Crystal & Space group & Method & Result \\
\hline
tetragonal AgCuAl2Te4 & I-42m & r2SCAN+rVV10 & principal EFG component Vzz at the Ag site -1.62 ×10²¹ V/m²; EFG asymmetry (Ag) 0.00; principal EFG component Vzz at the Cu site -1.48 ×10²¹ V/m²; EFG asymmetry (Cu) 0.00; magnitude of the Cu quadrupole coupling constant 7.88 MHz; max. NQR freq. (Cu) 3.94 MHz \\
rhombohedral FrBa2Zn2F9 & R3m & r²SCAN & principal EFG component Vzz at the Fr site 9.75 ×10²¹ V/m²; EFG asymmetry (Fr) 0.00 \\
orthorhombic CaCoGe2 & Cmcm & r²SCAN & principal EFG component Vzz at the Ca site -2.02 ×10²¹ V/m²; EFG asymmetry (Ca) 0.81; magnitude of the Ca quadrupole coupling constant 1.99 MHz; max. NQR freq. (Ca) 0.396 MHz; principal EFG component Vzz at the Co site -3.04 ×10²¹ V/m²; EFG asymmetry (Co) 0.19 \\
monoclinic Cu2VBr6 & C2/c & r2SCAN+U+rVV10 & principal EFG component Vzz at the Cu site -4.03 ×10²¹ V/m²; EFG asymmetry (Cu) 0.66; magnitude of the Cu quadrupole coupling constant 21.5 MHz; max. NQR freq. (Cu) 11.5 MHz; principal EFG component Vzz at the V site -6.70 ×10²¹ V/m²; EFG asymmetry (V) 0.22 \\
Pb2TeS & R-3m & r2SCAN+rVV10 & principal EFG component Vzz at the Pb site -0.57 ×10²¹ V/m²; EFG asymmetry (Pb) 0.00; principal EFG component Vzz at the Te site 7.28 ×10²¹ V/m²; EFG asymmetry (Te) 0.00; principal EFG component Vzz at the S site -2.20 ×10²¹ V/m²; EFG asymmetry (S) 0.00 \\
tetragonal Mg2CdZnSe4 & I-42m & r2SCAN+rVV10 & principal EFG component Vzz at the Mg site 0.017 ×10²¹ V/m²; EFG asymmetry (Mg) 0.00; magnitude of the Mg quadrupole coupling constant 0.080 MHz; max. NQR freq. (Mg) 0.024 MHz; principal EFG component Vzz at the Cd site 1.86 ×10²¹ V/m²; EFG asymmetry (Cd) 0.00 \\
orthorhombic Rb4Ag2SbAs & Amm2 & r2SCAN+rVV10 & principal EFG component Vzz at the As site -6.19 ×10²¹ V/m²; EFG asymmetry (As) 0.93; magnitude of the As quadrupole coupling constant 46.6 MHz; max. NQR freq. (As) 26.5 MHz \\
tetragonal La4ZrN5 & I4 & r²SCAN & principal EFG component Vzz at the La site -9.12 ×10²¹ V/m²; EFG asymmetry (La) 0.84; magnitude of the La quadrupole coupling constant 45.4 MHz; max. NQR freq. (La) 9.00 MHz; principal EFG component Vzz at the Zr site 11.2 ×10²¹ V/m²; EFG asymmetry (Zr) 0.00 \\
orthorhombic Y2B3C2 & Cmmm & r²SCAN & principal EFG component Vzz at the Y site 7.45 ×10²¹ V/m²; EFG asymmetry (Y) 0.33; principal EFG component Vzz at the C site -0.83 ×10²¹ V/m²; EFG asymmetry (C) 0.94 \\
Hf3VMn8 & Cm & r²SCAN & principal EFG component Vzz at the V site -1.44 ×10²¹ V/m²; EFG asymmetry (V) 0.94; magnitude of the V quadrupole coupling constant 1.81 MHz; max. NQR freq. (V) 0.351 MHz \\
Ba5SrZn6 & Cmmm & r²SCAN & principal EFG component Vzz at the Sr site 0.55 ×10²¹ V/m²; EFG asymmetry (Sr) 0.09; magnitude of the Sr quadrupole coupling constant 4.05 MHz; max. NQR freq. (Sr) 0.675 MHz \\
Ag2SnSbS4 & Pmn21 & r2SCAN+rVV10 & principal EFG component Vzz at the Ag site 1.07 ×10²¹ V/m²; EFG asymmetry (Ag) 0.42; principal EFG component Vzz at the Sn site -7.24 ×10²¹ V/m²; EFG asymmetry (Sn) 0.21; principal EFG component Vzz at the Sb site 8.25 ×10²¹ V/m²; EFG asymmetry (Sb) 0.75 \\
monoclinic Zr2RuGe2 & C2/m & r²SCAN & principal EFG component Vzz at the Ru site 5.19 ×10²¹ V/m²; EFG asymmetry (Ru) 0.14; magnitude of the Ru quadrupole coupling constant 57.7 MHz; max. NQR freq. (Ru) 17.2 MHz \\
monoclinic Ni2Ru2Rh & C2/m & r²SCAN & principal EFG component Vzz at the Rh site -1.57 ×10²¹ V/m²; EFG asymmetry (Rh) 0.70 \\
triclinic C10H8N2S & P-1 & r2SCAN+rVV10 & principal EFG component Vzz at the S site -22.7 ×10²¹ V/m²; EFG asymmetry (S) 0.82; magnitude of the S quadrupole coupling constant 38.0 MHz; max. NQR freq. (S) 21.0 MHz \\
C10H20F2N2O2Si2 & P21/c & r2SCAN+rVV10 & principal EFG component Vzz at the N site -8.16 ×10²¹ V/m²; EFG asymmetry (N) 0.13; magnitude of the N quadrupole coupling constant 4.03 MHz; max. NQR freq. (N) 3.16 MHz; principal EFG component Vzz at the Si site 8.43 ×10²¹ V/m²; EFG asymmetry (Si) 0.28 \\